Computed values

Calculations on hexagonal Pd3Ga [P63/mmc] with r2SCAN yield a density of 10.99 g/cm³, an energy relative to the most stable decomposition products of 58 meV atom⁻¹, a cohesive energy per atom of 4.23 eV per atom and a total DOS at the Fermi energy of 0.69 per eV per atom.